We ran GGA-PBEsol on a (001) slab of scheelite-type CaMoO₄ (I4₁/a) (5.7 Å film) and found that its ionization potential is 7.36 eV.

We ran r²SCAN on a (11-20) slab of ordered In₀.₂Ga₀.₄Al₀.₄Sb (R3m) (8.8 Å film) and found that its ionization potential is 4.91 eV.

We ran GGA-PBEsol on a (010) slab of SrCl₂ (Pnnm) (6.6 Å film) and found that its ionization potential is 7.54 eV.

We ran GGA-PBEsol on the (001) surface of rock-salt KCl (Fm-3m) (12.5 Å film) and found that its ionization potential is 6.24 eV. Experiment gives KCl (Fm-3m) an ionisation energy of 8.72 eV (photoelectric threshold).